Calculated properties

- CuNi2O4 [P-1]: r2SCAN formation enthalpy -0.96 eV atom⁻¹
- CrLiSiO4 [Imma, no. 74]: r2SCAN+U formation enthalpy -2.68 eV atom⁻¹